Compound & Space group & Case & Theory & Remark & Result \\
\hline
methylated amorphous SiO2 (a model of SiOCH), with 2.8 Si-CH3 and 1.4 OH per nm² & - & reaction Ru(chd)(CO)3 → Ru(chd)(CO)2* + CO (Ru(chd)(CO)3 = tricarbonyl(1,3-cyclohexadiene)ruthenium), 1.45 nm² cell, gas at 10 Pa & transition-state theory on ωB97M-V//r2SCAN+rVV10 & not checked against measurements; one patch of a glass that a learned potential made; the slab may have a lower form; with estimated vibrations & Arrhenius-form activation energy for release of the gaseous product from the surface at 250 °C 0.29 eV; log10 k_des (k_des in s⁻¹) for the gaseous product at 250 °C 11.9 \\
gas-phase dissociative electron attachment e⁻ + Mo(NtBu)2Cl2 → Mo(NtBu)2Cl + Cl⁻ & - & - & PBE0-D3(BJ)//ωB97X-D3(BJ) & not checked against measurements & thermochemical threshold at 0 K 0.69 eV \\
sigma-9 (114)[1-10] symmetric tilt grain boundary in bcc Mo containing Pd & - & 0.84 nm² per solute atom & RPBE & the same calculation in r2SCAN missed its lab check & minimum segregation energy over all sites, relative to a substitutional site in bulk Mo (negative if bound) -0.95 eV \\
AlTi & No. 123 & bound H–vacancy pair, with the vacancy on the Al site, & RPBE on rescaled r2SCAN geometries & not checked against measurements; run without spin, though r2SCAN would give the crystal moments & log10 of the vacancy-to-host-atom ratio at which half of the hydrogen is trapped at 100 °C -9.1; log10 of the vacancy-to-host-atom ratio at which half of the hydrogen is trapped at 400 °C -5.3; log10 of the vacancy-to-host-atom ratio at which half of the hydrogen is trapped at 800 °C -3.5 \\
amorphous indium gallium zinc oxide with an atomic ratio of In:Ga:Zn = 1:3:2 & - & Ga atom (bonded to 4 O at 1.81 to 1.92 Å) (the higher in coupling of 2 such), defect-free, melt-quenched sample 5 & LAK on r2SCAN geometries & such values missed their lab check; a learned potential made the glass & ⁷¹Ga quadrupole coupling C_Q (eQV_zz/h) 19.8 MHz \\
3C-CSi & - & nickel dopant on a carbon site, charge state +2, off-site Ni (interstitial–vacancy-like), free-carrier scattering neglected, defect concentration 1×10²⁰ cm⁻³ & PBEsol (partly with r2SCAN force constants) + T-matrix and Boltzmann transport & the same calculation in r2SCAN missed its lab check on dopants that give free carriers; from a small supercell, whose images affect the defect strongly & mean rate of pure mass-difference scattering of phonons by defects at 2 THz 0.23 ns⁻¹; mean rate of pure mass-difference scattering of phonons by defects at 3 THz 1.5 ns⁻¹; mean rate of pure mass-difference scattering of phonons by defects at 4 THz 6.8 ns⁻¹; mean rate of pure mass-difference scattering of phonons by defects at 6 THz 100 ns⁻¹; mean rate of pure mass-difference scattering of phonons by defects at 8 THz 95 ns⁻¹; mean rate of pure mass-difference scattering of phonons by defects at 12 THz 52 ns⁻¹ \\
RuAl6 & Cmcm & r2SCAN structure, axes b < a < c & HSE & - & ballistic conductance per unit area across the (111) plane 0.316 ×10¹⁵ S/m² \\
HfO2 (T phase, P42/nmc symmetry) & - & -2% biaxial strain relative to the polar phase's (101) plane, lowest-energy orientation for this phase & r²SCAN & the same calculation in r2SCAN+rVV10 missed its lab check & mean static relative permittivity at constant strain 57.2; out-of-plane static dielectric constant (constant strain, fourfold axis ~45° from the surface normal) 61.0; lowest eigenvalue of the clamped static dielectric tensor 16.2; intermediate principal static dielectric constant at constant strain 62.6; greatest principal value of the static relative permittivity tensor at zero strain change 92.8 \\
the reaction Rh(C2H4)(PF3)2* → Rh(PF3)2* + C2H4* on Rh(111) & - & - & harmonic transition-state theory on RPBE//rev-vdW-DF2 & - & log10 k_f(200 °C) in s⁻¹ 10.7; log10 k_f(300 °C) in s⁻¹ 11.2; log10 k_f(400 °C) in s⁻¹ 11.5; log10 of the backward rate constant in site⁻¹ s⁻¹ at 300 °C and unit coverages 6.8 \\
Au adatom on Ni(111) & - & - & transition-state theory on r2SCAN+rVV10 with RPBE's prefactor & this method missed its lab check on barriers & adatom hop rate per path along the easy diffusion direction at 25 °C 2.1e+10 s⁻¹; adatom hop rate per path along the easy diffusion direction at 100 °C 4.6e+10 s⁻¹ \\
gas-phase reaction HCl + cyclo[OSiH2OSiH2OSiH2OSiH2] → HOSiH2OSiH2OSiH2OSiH2Cl & - & second reactant: a molecular model of a siloxane ring of four Si; surface modeled: silica & CCSD(T)//ωB97X-D3(BJ) & not checked against measurements; part of the path wasn't followed, so the barrier may be higher & 298 K activation enthalpy for the singlet channel measured from the separated-reactant asymptote 88.7 kJ mol⁻¹ \\
tetragonal (P42/nmc) HfO2 with Y on 12.5% of the cation sites and compensating vacancies on 3.12% of the O sites, with the dopants filling adjacent cation planes in turn, normal to the polar phase's a axis & - & σ = 0, Hf28Y4O62 supercell & r2SCAN+rVV10 & the tetragonal cell is distorted, and is tetragonal only on average & mean Z* of Y 3.97 e; mean Z* of Hf 5.18 e; mean Z* of O -2.60 e \\
BN & F-43m & vacancy of B next to interstitial H, charge -2, atom: B with 4 N at 1.48 to 1.61 Å, 2.5 Å from the defect & r²SCAN & - & ground-state Bader charge of B 2.20 e; change in B Bader charge relative to the perfect crystal 0.01 e \\
NH2⁺ + GeH2(NH2) + 2e⁻ fragmentation channel of gas-phase GeH2(NH2)2 under electron impact & - & - & CCSD(T)//ωB97X-D3(BJ) & not checked against measurements & thermochemical threshold at 0 K 14.77 eV \\
PCl3 adsorbed on Si(100)-(2×1), with one H on each dimer atom & - & coverage 0.85 per nm², intact & r2SCAN+rVV10 & at best metastable, as a reacted form is lower in r2SCAN+rVV10 & total Bader charge summed over the adsorbate atoms, net of nuclear charge -0.02 e; vacuum level shift upon adsorption 0.17 eV \\
a-In-Zn-O (cation ratio In:Zn = 1:3) & - & Zn atom (bonded to 5 O; to 4 O without the defect; 2.91 Å from the defect) at an O vacancy (charge +2; the missing O was bonded to 1 In and 4 Zn; nearest metals Zn at 2.0 Å, Zn at 2.0 Å, In at 2.3 Å, Zn at 2.8 Å and Zn at 2.9 Å) & LAK on r2SCAN geometries & such values missed their lab check; a learned potential made the glass; the sign means little, as η is near 1 & ⁶⁷Zn NMR quadrupolar coupling parameter C_Q 17.3 MHz \\
bare TiN(100) & - & reaction [CHO2]* + Ru(tmm)(CO)3 → [CHO2]Ru(tmm)(CO)2* + CO (Ru(tmm)(CO)3 = tricarbonyl(trimethylenemethane)ruthenium) at a full inhibitor layer of HCOOH (bound by HCOOH → CHO2* + ½ H2; 5.6 per nm²), less one molecule per cell,, 1.78 nm² cell & rev-vdW-DF2//r2SCAN+rVV10 & not checked against measurements & transition-state energy referenced to the reactants at infinite separation 1.12 eV; E_a from the adsorbed state 1.96 eV; adsorbed-product state energy with respect to the isolated reactants 0.80 eV; energy of the separated products relative to the separated reactants 1.30 eV \\
amorphous In-Ga-Zn oxide (In:Ga:Zn = 10:1:1) & - & nearest metal to an H on metal at an O vacancy holding one H (charge +1) & HSE06 ΔSCF on r2SCAN geometries & not checked against measurements; a learned potential made the glass; without the cell's charged background, about 0.2 eV higher per unit of positive charge & avg. ΔBE(In 3d) (11 In sites, vs. mean In BE of the defect-free film) 0.33 eV; minimum In 3d core-level shift (CLS) across 11 In sites, referenced to the mean In binding energy in the defect-free film 0.14 eV; In 3d core-level shift (CLS) from the mean In 3d BE of the defect-free film, maximum across the 11 sites that are In 0.69 eV; chemical shift of the In 3d binding energy with respect to its average in the defect-free film, averaged over the 7 In atoms bound to 4 O and 1 H 0.25 eV; chemical shift of the In 3d binding energy with respect to its average in the defect-free film, averaged over the 3 In atoms bound to 5 O and 1 H 0.38 eV \\
gas-phase abstraction Si(CH3)3(N(CH3)2) + H → Si(CH2)(CH3)2(N(CH3)2) + H2 & - & - & transition-state theory with Eckart tunneling on ωB97M-V//ωB97X-D3(BJ) & - & log10 of the per-collision reaction probability at 100 °C in the high-pressure limit -7.1; log10 of the per-collision reaction probability at 200 °C in the high-pressure limit -6.2; log10 of the per-collision reaction probability at 300 °C in the high-pressure limit -5.6; log10 of the per-collision reaction probability at 400 °C in the high-pressure limit -5.1 \\
Nb & Im-3m & N trapped at a vacancy, N next to 6 Nb & r²SCAN & - & q_Bader(N) -1.70 e; N Bader volume 9.8 Å^3 \\
β-N4Si3 & - & missing nitrogen atom, N site surrounded by 3 Si atoms averaging 1.73 Å away, m_tot(q = +3) = 0 μB, m_tot(q = +2) = 1 μB & r²SCAN & one charge is never the lowest (negative U); such values missed their lab check & FWHM at 0 K of the luminescence from electron capture by a centre of charge +3 0.64 eV \\
In-doped polar orthorhombic ZrO2 (Pca2₁) with In on 6.25% of cation sites and charge-compensating vacancies on 1.56% of O sites & - & (001) film, ε_xx = ε_yy = 0%, single SQS cell (Zr30In2O63) & DFT-LDA & not checked against measurements & a lattice parameter 5.212 Å; unit-cell parameter b 5.025 Å; c-axis length 5.049 Å \\
Pt(111) (clean surface) & - & reaction MoCl5 → MoCl4* + Cl*, cell footprint 1.07 nm² & optB88-vdW//r2SCAN+rVV10 & r2SCAN+rVV10 missed its lab check on barriers; its electronic state is in doubt & transition-state energy referenced to the reactants at infinite separation -2.35 eV \\
a-Ga-Zn-O (cation ratio Ga:Zn = 1:2) & - & Zn atom (neighbours O at 1.92, 1.97 and 1.98 Å; nearest metal Ga at 2.86 Å; 1.73 Å from the defect) at an O vacancy (charge +1; the missing O was bonded to 2 Ga and 2 Zn; nearest metals Zn at 1.7 Å, Ga at 1.8 Å, Ga at 2.2 Å, Zn at 2.9 Å and Ga at 3.6 Å) & r²SCAN & a learned potential made the glass; this form is never the stable one in HSE06 & site-projected s spin magnetisation (PAW sphere) 0.025 electrons; p spin population ρ_p inside the atom's PAW sphere 0.033 electrons; d spin density integrated over the atom's PAW sphere 0.018 electrons \\
pair of neutral In and Cs atoms in vacuum & - & lowest-energy electronic state found & scalar-relativistic r2SCAN & - & ε_HOMO(R = 1.4 Å) -3.38 eV; ε_HOMO(R = 1.5 Å) -3.35 eV; ε_HOMO(R = 1.6 Å) -3.31 eV; ε_HOMO(R = 1.8 Å) -3.18 eV; ε_HOMO(R = 2 Å) -3.04 eV; ε_HOMO(R = 2.2 Å) -2.90 eV \\
reaction Al(CH3CH(CH2)CH3)3I* + Cu* → Al(CH3CH(CH2)CH3)2I* + Cu(CH3CH(CH2)CH3)* on Al-terminated θ-CuAl2(001) & - & - & optB88-vdW//rev-vdW-DF2 & this method puts whole depositions too far uphill; the surface itself rearranges & reaction energy for separately adsorbed reactants and products -0.26 eV \\
the aqueous cleavage of the Ti-O bond of Ti(OH)3-OTi(OH)3 (a cluster model of TiO2) by H2SO4 & - & 3 further explicit waters, etchant at 1 mol/L, its parts already together, a path on which the metal first binds the new group & ωB97M-V/C-PCM//B3LYP-D4 & this method missed its lab check; in ωB97M-V/SMD it lies below a neighboring minimum, so is no barrier from that side; includes the metal's uptake of water; the metal may hold too few waters; forms with a further bridge, which can be much lower, were left out & ΔG‡(TS2) with respect to the separated reactants for Ti–O bond scission at 25 °C -20.8 kJ mol⁻¹ \\
gas-phase oxygen transfer CoCp(CO) + N2O → CoOCp(CO) + N2 & - & - & ωB97X-D3(BJ) & a species has a lower, rearranged form & r(Co–O) for the bond formed in the first product 1.66 Å; Mayer bond order of the new Co-O bond in the first product 1.45; Hirshfeld charge q(Co) in the first product 0.14 e \\
surface-bound SiClF3 on silicon-terminated NiSi2(111) & - & - & RPBE//rev-vdW-DF2 & the same calculation in rev-vdW-DF2 missed its lab check & energy of adsorption (negative = exothermic) 0.13 eV; formation energy w.r.t. HF(g) + SiH4(g) + HCl(g) + H2(g) -4.03 eV \\
RuAl & Pm-3m & Pt on Ru's site at the antiphase boundary on (110), with a shift of 1/2[1-11], after sliding sideways from the ideal structure & r²SCAN & not checked against measurements & ΔE_seg (site adjacent to the fault plane, nearest position, negative = segregation favored) 0.603 eV; segregation energy at the lowest-energy site near the fault (negative = bound) -0.032 eV \\
(100) facet of NiAl, Al-terminated, with adsorbed Al atoms & - & 1.0 nm² of surface per periodic cell & optB88-vdW//rev-vdW-DF2 & not checked against measurements & E_f per adsorbate at 1.0 nm⁻² (average, referenced to bulk Al) -0.61 eV; E_f per adsorbate at 4.0 nm⁻² (average, referenced to bulk Al) -0.44 eV; E_f per adsorbate at 6.0 nm⁻² (average, referenced to bulk Al) -0.33 eV; E_f per adsorbate at 8.0 nm⁻² (average, referenced to bulk Al) -0.26 eV; E_f per adsorbate at 12.1 nm⁻² (average, referenced to bulk Al) -0.18 eV; E_f per adsorbate at 14.1 nm⁻² (average, referenced to bulk Al) -0.15 eV \\
thermal ALD of CoSi2 on Si-terminated CoSi2(111) from Co2(CO)8, then SiH4 & - & doses: 10 Pa for 2 s then 100 Pa for 10 s, with 5 s purges & a mean-field microkinetic model on optB88-vdW//rev-vdW-DF2 (worse than guessing on published processes) & this model missed its lab check; growth from the precursor alone may be false; the model has no sink for the precursor's carbon, so any that stays limits growth; unlimited, CVD-like growth from an endless supply of gas, with solid C favoured & net growth per cycle (GPC) of Co at 400 °C 14 atoms/nm²; net growth per cycle (GPC) of Si at 400 °C 28 atoms/nm² \\